{"formula": "otherwise H-covered Si(001)-2×1, with one C atom in the nearest like top site that isn't bonded to the site", "case": "reaction Ge2H6(g) → GeH3* + GeH3* (dissociative adsorption) at the two atoms of one dimer (bare Si and bare Si), 2.36 nm² cell", "xc": "transition-state theory on RPBE//r2SCAN+rVV10", "remark": "r2SCAN+rVV10 missed its lab check on barriers; a lower path may exist", "log10 of the rate of crossing the barrier in s⁻¹ (from the gas at 1 Torr, per free site, 400 °C)": -2.5, "log10 of the rate of crossing the barrier in s⁻¹ (from the gas at 1 Torr, per free site, 600 °C)": -1.5, "log10 of the rate of crossing the barrier in s⁻¹ (from the gas at 1 Torr, per free site, 800 °C)": -0.8, "log10 of the rate of crossing the barrier in s⁻¹ (from the gas at 1 Torr, per free site, 1000 °C)": -0.3}
{"formula": "monoclinic HfO2", "sg": "P21/c", "case": "interstitial H next to interstitial H, in its lowest form at each charge", "xc": "HSE06", "remark": "the pair may not be bound; not checked against measurements", "transition level above the valence band top at a hydrostatic volume change of -1.5% (+2/0) [eV]": 3.489, "transition level above the valence band top at a hydrostatic volume change of +1.5% (+2/0) [eV]": 3.462, "transition level above the valence band top at -2% biaxial strain in the (001) plane (+2/0) [eV]": 3.499, "transition level above the valence band top at -1% strain under uniaxial stress along [100] (+2/0) [eV]": 3.486, "transition level above the valence band top at +1% strain under uniaxial stress along [100] (+2/0) [eV]": 3.441}
{"formula": "amorphous InGaZnO4 quenched at 270 K/ps", "case": "H atom (of a hydroxyl; nearest O at 1.022 and 1.55 Å; its O has In at 2.12 Å (which has 6 O), In at 2.30 Å (6 O), In at 2.41 Å (4 O)) at interstitial H (charge -1; as a hydroxyl; nearest metals Zn at 2.6 Å, In at 2.7 Å, In at 2.7 Å, In at 2.7 Å and In at 2.9 Å)", "xc": "r2SCAN", "remark": "such values missed their lab check, which had only other elements; a learned potential made the glass; it may ionize in a larger cell; metals trap two of the electrons, and in HSE06 such forms are almost never as stable as charge +1", "quadrupole coupling C_Q of ²H [MHz]": 0.147, "field-gradient asymmetry η": 0.06}
{"formula": "Rh_Ru defect 1.3 Å beneath the Al-terminated (100) surface of RuAl", "xc": "r2SCAN+rVV10 on rescaled rev-vdW-DF2 geometries", "remark": "the same calculation in rev-vdW-DF2 missed its lab check on pure metals", "substitution energy (Rh taken from solid Rh, Ru returned to solid Ru) [eV]": -0.91, "segregation energy (from the like site 4.3 Å deep, negative if this site is favored) [eV]": 0.19}
{"formula": "Hf0.25Zr0.75O2 in the tetragonal P42/nmc structure with Y replacing 12.5% of the cations, charge-balanced by vacancies on 3.12% of the O sites", "case": "fully relaxed, single Zr21Hf7Y4O62 SQS", "xc": "HSE06", "remark": "not checked against measurements; the tetragonal cell is distorted, and is tetragonal only on average", "mean optical permittivity": 4.52}
{"formula": "hexafluoroacetylacetone (enol) adsorbed on bare Cu2O(111)", "case": "coverage 0.81 per nm², intact", "xc": "HSE06-D3//r2SCAN+rVV10", "remark": "not checked against measurements; at best metastable, as a reacted form is lower in r2SCAN+rVV10", "adsorption energy (negative if bound) [eV]": -1.31}
{"formula": "gas-phase reaction e + ZrH2Cl2 → ZrH2Cl + Cl⁺ + 2e", "xc": "B2GP-PLYP-D3(BJ)//ωB97X-D3(BJ)", "remark": "not checked against measurements; a structure keeps a stray imaginary mode", "thermochemical threshold energy at 0 K [eV]": 18.12}
{"formula": "Zn solute at the (10-11)[1-210] STGB in hcp Ru", "case": "substitutional at Ru site, 7.6 solute atoms/nm²", "xc": "PBEsol + Landauer transport", "remark": "the same calculation in r2SCAN missed its lab check on pure metals' clean boundaries; may not be converged", "specific resistance added to the clean boundary's [fΩ m²]": 0.197, "specific resistance [fΩ m²]": 0.480, "mean electron reflection probability [%]": 43.7, "Landauer conductance per area [×10¹⁵ S/m²]": 0.9097}
{"formula": "non-crystalline In-Zn oxide of metal composition In:Zn = 1:1", "case": "O atom (bonded to 2 In and 2 Zn; 2.65 Å from the defect) at interstitial H (charge -1; as a hydroxyl; nearest metals In at 2.6 Å, Zn at 2.6 Å, In at 2.6 Å, Zn at 2.7 Å and In at 2.9 Å)", "xc": "r2SCAN", "remark": "not checked against measurements; a learned potential made the glass; it may ionize in a larger cell; metals trap two of the electrons, and in HSE06 such forms are almost never as stable as charge +1; without the cell's charged background, about 0.2 eV higher per unit of positive charge; with the core hole its sign may differ", "initial-state O 1s binding-energy shift (relative to its element's mean in the defect-free film) [eV]": 0.30, "initial-state O 1s binding-energy shift (relative to the same atom without the defect) [eV]": -0.04}
{"formula": "gaseous WO2S", "case": "name: dioxosulfidotungsten", "xc": "binary-encounter-Bethe (BEB) theory on Hartree-Fock orbitals with an ωB97M-V threshold", "remark": "not checked against measurements; Hartree-Fock's electronic state may differ from DFT's", "total electron-impact ionization cross section at 70 eV [Å²]": 10.1, "total electron-impact ionization cross section at 100 eV [Å²]": 9.99, "total electron-impact ionization cross section at 200 eV [Å²]": 8.15, "total electron-impact ionization cross section at 500 eV [Å²]": 4.91, "total electron-impact ionization cross section at 1000 eV [Å²]": 3.01}
{"formula": "Σ53 (950)[001] symmetric tilt grain boundary in bcc W", "xc": "r2SCAN", "shortest W-W distance [Å]": 2.46}
{"formula": "reaction Mo(CH3NCH2)(N(CH3)2)3* → Mo(N(CH3)2)3* + CH3NCH2* on Si-terminated hexagonal MoSi2(10-11)", "xc": "optB88-vdW//rev-vdW-DF2", "remark": "this method puts whole depositions too far uphill", "reaction energy (each species adsorbed separately) [eV]": -1.14}